* Br6CdNi2 (space group No. 12): rev-vdW-DF2 mean interlayer distance 6.157 Å
* BiSb3Te6 (space group No. 6): PBE+D3(BJ) mean interlayer distance 10.01 Å